DFT results

a-SiCN:H with 21 at.% H (modeled as Si₄₆N₃₂C₂₆H₂₈), one Ar atom / r2SCAN+rVV10 (remark: not checked against measurements; the glass is a bond-switching model) / barrier to permeation (highest point of the easiest path through the glass, relative to the free gas, median over 5 cells) 2.67 eV / barrier to permeation with zero-point energy (highest point of the easiest path through the glass, relative to the free gas, median over 5 cells) 2.70 eV / barrier to diffusion (highest point of the easiest path through the glass, relative to the lowest site, median over 5 cells) 2.57 eV / barrier to diffusion with zero-point energy (highest point of the easiest path through the glass, relative to the lowest site, median over 5 cells) 2.58 eV
porous organosilicate glass (SiCOH) with two methyl groups to three Si (modelled as Si27C18O45H54), one Kr atom, at one cell's bottleneck, centred 2.69 Å from the nearest atom of the undisturbed glass, closest contact Kr to H 2.78 Å / r2SCAN on r2SCAN+rVV10 geometries (remark: not checked against measurements; the glass is a bond-switching model) / barrier to permeation (highest point of the easiest path through the glass, relative to the free gas) 0.06 eV / barrier to diffusion (highest point of the easiest path through the glass, relative to the lowest site) 0.13 eV
low-density non-crystalline SiO₂, one Kr atom, closest guest–host pair Kr···O at 2.98 Å, in one cell's bottleneck, bounded by a ring of 9 Si plus 9 O and centred 2.76 Å from the nearest atom of the glass without the guest / PBE0-D3(BJ) on r2SCAN+rVV10 geometries (remark: not checked against measurements; the glass is a bond-switching model) / barrier to permeation (highest point of the easiest path through the glass, relative to the free gas) 0.09 eV / barrier to diffusion (highest point of the easiest path through the glass, relative to the lowest site) 0.38 eV
amorphous SiO₂ network averaging 1/6 OH group per Si atom (model stoichiometry Si₃₆O₇₅H₆), one Ne atom, closest guest–host pair Ne···O at 2.34 Å, in one cell's bottleneck, bounded by a ring of 7 Si plus 7 O and centred 2.1 Å from the nearest atom of the glass without the guest / PBE0-D3(BJ) on r2SCAN+rVV10 geometries (remark: not checked against measurements; the glass is a bond-switching model) / barrier to permeation (highest point of the easiest path through the glass, relative to the free gas) 0.55 eV / barrier to diffusion (highest point of the easiest path through the glass, relative to the lowest site) 0.64 eV
amorphous SiBCN network in which 8% of the atoms are hydrogen (simulation cell Si₂₈B₂₄N₅₄C₈H₁₀), one Ne atom, at the bottleneck in one glass model, encircled by 7 Si, 2 B and 9 N atoms, centred 1.73 Å from the closest atom of the undistorted host, tightest contact 1.84 Å from guest Ne to host H / rev-vdW-DF2 on r2SCAN+rVV10 geometries (remark: not checked against measurements; the glass is a bond-switching model; the top is approximate, as no saddle converged) / barrier to permeation (highest point of the easiest path through the glass, relative to the free gas) 0.24 eV / barrier to diffusion (highest point of the easiest path through the glass, relative to the lowest site) 0.37 eV
borophosphosilicate glass with a 3:2:14 molar ratio of boron to phosphorus to silicon (model composition Si₂₈B₆P₄O₇₅), one CH4 molecule, migration bottleneck in a single cell, within a ring of 7 Si, 1 B, 3 P and 11 O, nearest atom of the unperturbed glass 2.22 Å from the center, H–O the shortest contact at 2.15 Å / rev-vdW-DF2 on r2SCAN+rVV10 geometries (remark: not checked against measurements; the glass is a bond-switching model) / barrier to permeation (highest point of the easiest path through the glass, relative to the free gas) 1.00 eV / barrier to diffusion (highest point of the easiest path through the glass, relative to the lowest site) 1.25 eV
OSG network (SiCOH) of composition Si₂₂C₂₂O₃₃H₆₆ with as many CH3 groups as silicon atoms, one NH3 molecule, at the limiting aperture of a single model cell, centered 1.5 Å from the closest atom of the undeformed glass, with a nearest contact of 2.00 Å from diffusant H to network H / PBE0-D3(BJ) on r2SCAN+rVV10 geometries (remark: not checked against measurements; the glass is a bond-switching model; one of the path's saddles is unconfirmed, so the barrier may be too low) / barrier to permeation (highest point of the easiest path through the glass, relative to the free gas) 0.29 eV / barrier to diffusion (highest point of the easiest path through the glass, relative to the lowest site) 0.64 eV
Nb₂O₅ with an amorphous structure, one Ne atom, closest guest–host pair Ne···O at 2.35 Å, in one cell's bottleneck, bounded by a ring of 7 Nb plus 7 O and centred 1.17 Å from the nearest atom of the glass without the guest / r2SCAN on r2SCAN+rVV10 geometries (remark: not checked against measurements; a learned potential made the glass; bonds of the glass change; the top is approximate, as no saddle converged) / barrier to permeation (highest point of the easiest path through the glass, relative to the free gas) 0.95 eV / barrier to diffusion (highest point of the easiest path through the glass, relative to the lowest site) 1.01 eV
ZrSiO₄ with an amorphous structure, one He atom, at the bottleneck of one simulation cell, within a ring of 2 Zr, 4 Si and 6 O, centered 1.8 Å from the nearest atom of the unperturbed glass, shortest contact He···O 2.10 Å / PBE0-D3(BJ) on r2SCAN+rVV10 geometries (remark: the same calculation in r2SCAN+rVV10 missed its lab check on average over such films; a learned potential made the glass) / barrier to permeation (highest point of the easiest path through the glass, relative to the free gas) 1.01 eV / barrier to diffusion (highest point of the easiest path through the glass, relative to the lowest site) 0.98 eV
amorphous AlN, one Ar atom, at one cell's bottleneck, in a ring of 5 Al and 5 N atoms, centred 1.44 Å from the nearest atom of the undisturbed glass, closest contact Ar to Al 2.21 Å / PBE0-D3(BJ) on r2SCAN+rVV10 geometries (remark: not checked against measurements; a learned potential made the glass; bonds of the glass change; a lower path may be missing) / barrier to permeation (highest point of the easiest path through the glass, relative to the free gas) 7.80 eV / barrier to diffusion (highest point of the easiest path through the glass, relative to the lowest site) 5.10 eV
phosphosilicate glass (P/Si molar ratio 0.125, simulated as Si₃₂P₄O₇₄), one Ar atom, at the bottleneck of one simulation cell, within a ring of 11 Si, 1 P and 12 O, centered 2.11 Å from the nearest atom of the unperturbed glass, shortest contact Ar···O 2.59 Å / PBE0-D3(BJ) on r2SCAN+rVV10 geometries (remark: not checked against measurements; the glass is a bond-switching model) / barrier to permeation (highest point of the easiest path through the glass, relative to the free gas) 1.06 eV / barrier to diffusion (highest point of the easiest path through the glass, relative to the lowest site) 1.31 eV
amorphous SiC:H with a hydrogen content of 42 at.% (simulation cell Si₄₀C₄₄H₆₀), one Kr atom / rev-vdW-DF2 on r2SCAN+rVV10 geometries (remark: not checked against measurements; the glass is a bond-switching model) / barrier to permeation (highest point of the easiest path through the glass, relative to the free gas, median over 5 cells) 2.77 eV / barrier to diffusion (highest point of the easiest path through the glass, relative to the lowest site, median over 5 cells) 2.40 eV
amorphous Al2O3, one Kr atom, at one cell's bottleneck, in a ring of 5 Al and 5 O atoms, centred 1.26 Å from the nearest atom of the undisturbed glass, closest contact Kr to O 2.41 Å / rev-vdW-DF2 on r2SCAN+rVV10 geometries (remark: not checked against measurements; a learned potential made the glass; bonds of the glass change) / barrier to permeation (highest point of the easiest path through the glass, relative to the free gas) 6.26 eV / barrier to diffusion (highest point of the easiest path through the glass, relative to the lowest site) 4.55 eV
amorphous SiOCN network in which 11% of the atoms are hydrogen (simulation cell Si₄₀O₄₀N₁₈C₁₀H₁₄), one N2 molecule / r2SCAN+rVV10 (remark: not checked against measurements; the glass is a bond-switching model; for the intact gas, which may also react with the glass) / barrier to permeation (highest point of the easiest path through the glass, relative to the free gas, median over 5 cells) 0.80 eV / barrier to permeation with zero-point energy (highest point of the easiest path through the glass, relative to the free gas, median over 5 cells) 0.86 eV / barrier to diffusion (highest point of the easiest path through the glass, relative to the lowest site, median over 5 cells) 1.10 eV / barrier to diffusion with zero-point energy (highest point of the easiest path through the glass, relative to the lowest site, median over 5 cells) 1.14 eV
Al₂SiO₅ with an amorphous structure, one H2 molecule / r2SCAN+rVV10 (remark: not checked against measurements; a learned potential made the glass) / barrier to permeation (highest point of the easiest path through the glass, relative to the free gas, median over 5 cells) 1.28 eV / barrier to permeation with zero-point energy (highest point of the easiest path through the glass, relative to the free gas, median over 5 cells) 1.44 eV
Si₂N₂O with an amorphous structure, one Kr atom, in one cell's bottleneck window, ringed by 6 Si, 3 N and 3 O, centered 1.46 Å from the nearest glass atom before guest insertion, minimum Kr–Si separation 2.24 Å / r2SCAN+rVV10 (remark: not checked against measurements; a learned potential made the glass; bonds of the glass change) / barrier to permeation (highest point of the easiest path through the glass, relative to the free gas) 7.53 eV / zero-point correction to the barrier to permeation 0.03 eV
Si₄O₅N₂ with an amorphous structure, one NO molecule, passing through a ring of 8 Si, 3 N and 5 O at one cell's bottleneck, centered 1.97 Å from the nearest atom of the glass before gas insertion, closest approach O to O 2.41 Å / rev-vdW-DF2 on r2SCAN+rVV10 geometries (remark: not checked against measurements; a learned potential made the glass; the search can miss sites where the gas takes an electron or reacts) / barrier to permeation (highest point of the easiest path through the glass, relative to the free gas) 0.81 eV
amorphous C₉₆H₅₄ (a-C:H, [H] = 36 at.%), one Xe atom, at the bottleneck of one cell, 17-membered C ring, centered 1.47 Å from the nearest atom of the unperturbed glass, shortest contact Xe–H 2.27 Å / rev-vdW-DF2 on r2SCAN+rVV10 geometries (remark: not checked against measurements; the glass is a bond-switching model) / barrier to permeation (highest point of the easiest path through the glass, relative to the free gas) 4.41 eV / barrier to diffusion (highest point of the easiest path through the glass, relative to the lowest site) 3.81 eV
organosilicate glass (SiCOH) with 25% of the bridging O atoms replaced by CH₂ (Si₃₂C₁₆O₄₈H₃₂ supercell), one He atom, at the bottleneck of one simulation cell, within a ring of 7 Si, 1 C and 6 O, centered 2.03 Å from the nearest atom of the unperturbed glass, shortest contact He···O 2.25 Å / r2SCAN on r2SCAN+rVV10 geometries (remark: not checked against measurements; the glass is a bond-switching model) / barrier to permeation (highest point of the easiest path through the glass, relative to the free gas) 0.38 eV / barrier to diffusion (highest point of the easiest path through the glass, relative to the lowest site) 0.39 eV
Al₃O₃N with an amorphous structure, one He atom, at the bottleneck of one simulation cell, within a ring of 5 Al, 1 N and 4 O, centered 1.67 Å from the nearest atom of the unperturbed glass, shortest contact He···O 2.00 Å / PBE0-D3(BJ) on r2SCAN+rVV10 geometries (remark: not checked against measurements; a learned potential made the glass) / barrier to permeation (highest point of the easiest path through the glass, relative to the free gas) 1.68 eV / barrier to diffusion (highest point of the easiest path through the glass, relative to the lowest site) 1.59 eV
hydrogenated amorphous silicon carbonitride (SiCN:H) with 39% H (modelled as Si36N22C28H54), one H2O molecule, at one cell's bottleneck, centred 2.03 Å from the nearest atom of the undisturbed glass, closest contact H to H 1.46 Å / rev-vdW-DF2 on r2SCAN+rVV10 geometries (remark: not checked against measurements; the glass is a bond-switching model; for the intact gas, which may also react with the glass) / barrier to permeation (highest point of the easiest path through the glass, relative to the free gas) -0.09 eV / barrier to diffusion (highest point of the easiest path through the glass, relative to the lowest site) 0.42 eV
fluorosilicate glass (SiOF) with 7% F (modelled as Si36F8O68), one H2 molecule, at one cell's bottleneck, in a ring of 7 Si and 7 O atoms, centred 2.06 Å from the nearest atom of the undisturbed glass, closest contact H to O 2.37 Å / r2SCAN on r2SCAN+rVV10 geometries (remark: not checked against measurements; the glass is a bond-switching model) / barrier to permeation (highest point of the easiest path through the glass, relative to the free gas) 0.32 eV / barrier to diffusion (highest point of the easiest path through the glass, relative to the lowest site) 0.36 eV
OSG network (SiCOH) of composition Si₃₀C₁₀O₅₅H₃₀ with a third as many CH3 groups as silicon atoms, one Xe atom, at one supercell's bottleneck, with a closest Xe–H contact of 2.93 Å and its centre 1.43 Å from the nearest atom of the empty host / PBE0-D3(BJ) on r2SCAN+rVV10 geometries (remark: not checked against measurements; the glass is a bond-switching model; the top is approximate, as no saddle converged) / barrier to permeation (highest point of the easiest path through the glass, relative to the free gas) 0.16 eV / barrier to diffusion (highest point of the easiest path through the glass, relative to the lowest site) 0.45 eV